Computed values

- Ru(0001)-(2×2)-O (hcp hollow, 1/4 ML), band of the up-and-down vibration of H bonded to three Ru (one mode per cell) at the reacting site after the step RuCp2 → C10H9Ru* + H* (RuCp2 dissociates at a C-H bond of a ring), 1.0 nm² cell: GGA-PBEsol (remark: not checked against measurements; the product may have lower forms) I_IR per cell (E ⊥ surface) 0.0 km/mol
- YAG (Y3Al5O12) (Ia-3d), Bi on Y's site: HSE (remark: spin-orbit coupling matters here, and is left out; the host's gap may be too narrow) (+1/+2) defect level above the top of the valence band 1.10 eV, (+1/+2) defect level below the bottom of the conduction band 5.18 eV, (0/+1) defect level above the top of the valence band 1.41 eV, (0/+1) defect level below the bottom of the conduction band 4.88 eV
- hydroxylated α-Al2O3(0001), with 15.3 bridging OH per nm², C atom (in a molecule with no bond to the surface; bonded to 3 H and C; one of 3 alike) of intact adsorbed tBuCOOH, coverage 0.73 per nm²: PBEsol ΔSCF on r2SCAN+rVV10 geometries C 1s core ionization energy (relative to the vacuum level of the surface with no adsorbate, calibrated using one experimental peak) 289.73 eV
- amorphous In-Zn-O with In:Zn = 1:2, Zn atom (neighbours O at 1.92, 1.94, 1.98 and 2.05 Å; nearest metal Zn at 2.96 Å; 3.49 Å from the defect) at interstitial H (charge +1; as a hydroxyl; nearest metals Zn at 2.5 Å, In at 2.6 Å, Zn at 2.6 Å, Zn at 2.6 Å and In at 3.0 Å): r²SCAN (remark: such values missed their lab check; a learned potential made the glass; includes a lasting rearrangement of the glass) ⁶⁷Zn quadrupolar coupling constant C_Q 23.2 MHz, electric-field-gradient (EFG) asymmetry η 0.42
- amorphous InGaZnO4, reaction Ga-O + NH3 → Ga-NH2 + H-O of one molecule with one Ga-O bond, at one 1.85 Å bond picked for a low product, with the attacked Ga bonded to 5 O, and the leaving O to 1 Ga and 2 In at angles of 97° and 150° to the bond: transition-state theory on r2SCAN+rVV10 (remark: not checked against measurements; a learned potential made the glass; other bonds change too; includes the molecule's move from another atom, where it may react more easily; the attacked bond doesn't fully break; no tunnelling or back reaction) log10(A/s⁻¹) at 25 °C (ZPE term included in A) 14.9, log10(A/s⁻¹) at 400 °C (ZPE term included in A) 13.9, log10(A/s⁻¹) at 900 °C (ZPE term included in A) 13.6
- amorphous In-Ga-Zn-O (In:Ga:Zn = 2:1:2), mean spectrum of 8 random O atoms, defect-free, quenched sample 6, 1 eV broadening, energy scale calibrated to ZnO's measured peak: r2SCAN with half a core hole (remark: such values missed their lab check; a learned potential made the glass) O K-edge absorption threshold (taken at a cross-section of 0.25 Mb) 531.56 eV, E_centroid (O K-edge XAS, 528–548 eV) 538.73 eV, X-ray absorption peak energy E_p (O K edge, 1st of 2 peaks) 534.3 eV, O K-edge XAS peak position (peak 2 of 2) 538.4 eV
- rutile germanium oxide, Mn substituting for Ge (MnGe), charge 0, spin 3/2, about D2h symmetry, nucleus: O with 2 Ge at 1.87 to 1.91 Å and 1 Mn at 1.88 Å, 1.88 Å from the atom with the most spin, mean of 4 alike: PBEsol on HSE06 geometries ¹⁷O isotropic hyperfine coupling constant 0.27 MHz, ¹⁷O dipolar hyperfine coupling T (A∥ = a_iso + 2T) -3.58 MHz, ¹⁷O quadrupolar coupling constant C_Q 7.11 MHz, local spin population from Voronoi analysis 0.050 electrons
- OH-covered monoclinic HfO2(-111) (2.3 terminal OH nm⁻², 2.3 bridging OH nm⁻²), band of the bend of OH bonded to Hf (one mode per cell) at the reacting site before the step O-H* + TaCl5 → O-TaCl4* + HCl, 1.3 nm² cell: GGA-PBEsol (remark: not checked against measurements; rough, from few k-points) total in-plane IR intensity per cell (both components added) 75 km/mol